Compound  Symmetry  System  Method  Remark  Result
Sn₄AuCu₂  R3̄m  at 2.5 GPa  PBEsol  -  mean atomic volume 20.3 Å3/atom
IrLiCs₂O₆  Fm3̄m  -  MACE-MPA-0 (machine-learned potential)  without LO-TO splitting  highest phonon wavenumber at q = 0 (without LO–TO splitting) 683 1/cm
CO₂  Pa3̄  at 2 GPa  HLE17  doubtful  directional harmonic mean hole mass ⟨1/mh*⟩⁻¹ 4.955 m_0
Sn₃CdMg₂O₆  Cm  +2.25% shear strain between [100] and [010]  vdW-DF2  -  calculated Eg (direct) 1.546 eV
ordered Ba₀.₂₅Ca₀.₇₅S  Cmmm  -  r²SCAN  -  mean atomic volume 25.7 Å3/atom
GdCN₂F  Cmcm  -  SevenNet-0 (machine-learned potential)  without LO-TO splitting  highest phonon wavenumber at q = 0 (without LO–TO splitting) 2039 1/cm
MnFeCoNi  R3m  -  optPBE-vdW  -  average DOS within approximately ±0.2 eV of the Fermi level 1.433 states/eV per atom; average electron speed at the Fermi level 2.524 10⁵ m/s; degree of spin polarisation around EF -6.87 %; maximum site-projected spin moment 2.020 μB
Ga2Al5As2Sb5  R3m  -  PET-OMat-S (machine-learned potential)  -  bulk elastic modulus 51 GPa